Calculated properties

Pd4In2SnSb [No. 6] by r2SCAN -> average distance from the Pd site to its 9 nearest neighbors 2.873 Å